First-principles data

1. coincidence interface of Cu(111) with N-terminated wurtzite AlN(000-1), coincidence-site match of 13:9 surface cells, θ = 13.9°, AlN strain -2.2%, -2.2%: DFT (r2SCAN) (remark: an idealized interface; the clean interface may be only metastable) lowest formation energy of an interfacial Cu vacancy (against bulk Cu) 0.44 eV, lowest formation energy of an interfacial Cu interstitial (against bulk Cu) 0 eV